Simulation summary

According to DFT-LDA, ZrSi3C2Ge2 in Cm (at 1.5 GPa) has a DOS within ~0.2 eV of E_F of 0.138 states/eV per atom. At the r2SCAN meta-GGA level, Ag4 Co1 Cu3 in P3m1 (+1.5% biaxial strain in (10-10), no Poisson relaxation) shows a DOS within ~0.2 eV of E_F of 0.387 states/eV per atom, a spin polarisation in the vicinity of the Fermi level of -27.60 %, a largest single-site spin moment (m_max) of 2.082 Bohr magnetons, a strain energy of 4.852 meV per atom and a mean biaxial stress (tension positive) of 3.692 GPa. According to SCAN, Pt4 Sc5 Sn1 in P4/mmm (uniaxial [100] strain of +2.4%, laterally clamped) has a DOS within ~0.2 eV of E_F of 0.518 states/eV per atom. At the DFT (PBEsol) level, Al2 Mo1 Ti3 in P-3m1 (-0.75% uniaxial strain parallel to [0001]) (remark: doubtful: the average over energy may be far from the value at the Fermi level itself, and can even change the other way) shows a DOS within ~0.2 eV of E_F of 0.446 states/eV per atom. According to TM, ScAsSb in P4/nmm (remark: doubtful) has a DOS within ~0.2 eV of E_F of 0.593 states/eV per atom. According to r2SCAN meta-GGA, TaRhAuZn in I-4m2 has a DOS within ~0.2 eV of E_F of 0.929 states/eV per atom and an average v_F of 2.357 10⁵ m/s. According to optB88-vdW, Cu4 Hf1 Mg1 in F-43m has a DOS within ~0.2 eV of E_F of 0.374 states/eV per atom. According to HSE06 hybrid DFT, Cu2 Ga1 Te4 Zn1 in I-4 (-0.5% uniaxial strain parallel to [100]) has a DOS within ~0.2 eV of E_F of 0.397 states/eV per atom, a strain energy of 0.057 meV per atom and a stress along the uniaxial loading direction (positive for tension) of -0.196 GPa. At the DFT-LDA level, Co1 Ga1 Pt1 U2 in Pmc21 shows a DOS within ~0.2 eV of E_F of 1.716 states/eV per atom and a largest single-site spin moment (m_max) of 0.000 Bohr magnetons. At the DFT (PBEsol) level, Al2 C2 Cr1 Zr3 in P3m1 shows a DOS within ~0.2 eV of E_F of 0.473 states/eV per atom, a spin polarisation in the vicinity of the Fermi level of 4.11 % and a largest single-site spin moment (m_max) of 1.277 Bohr magnetons. At the rev-vdW-DF2 level, Cl1 I5 Mn2 in Amm2 shows a DOS within ~0.2 eV of E_F of 0.660 states/eV per atom, a spin polarisation in the vicinity of the Fermi level of 84.42 % and a largest single-site spin moment (m_max) of 3.716 Bohr magnetons. According to HSE06 hybrid DFT, PuPt2Si2 in P4/nmm (+1.5% biaxial strain in the (001) plane) (remark: not the ground state) has a DOS within ~0.2 eV of E_F of 0.369 states/eV per atom, a spin polarisation in the vicinity of the Fermi level of 10.59 % and a largest single-site spin moment (m_max) of 4.939 Bohr magnetons. At the MS2 level, Au1 Pb2 Pt1 in Pmma shows a DOS within ~0.2 eV of E_F of 0.455 states/eV per atom. At the MS-PBEl level, Al4 Ir1 Ni2 Rh1 in R-3m shows a DOS within ~0.2 eV of E_F of 0.562 states/eV per atom. According to LAK, Cr1 F2 O1 in P4/mmm (remark: not the ground state) has a DOS within ~0.2 eV of E_F of 0.147 states/eV per atom, a spin polarisation in the vicinity of the Fermi level of 100 % and a largest single-site spin moment (m_max) of 2.252 Bohr magnetons. According to r2SCAN meta-GGA, CuAu-type NbIr has a DOS within ~0.2 eV of E_F of 0.777 states/eV per atom and an average v_F of 6.415 10⁵ m/s.